Simulation summary

With PBE, we obtain for the (100) surface of Sc4InN5 (C2/m) (9.2 Å film) (remark: doubtful: it includes the strain energy of another functional's geometry) a γ_surf of 3.27 J m-2.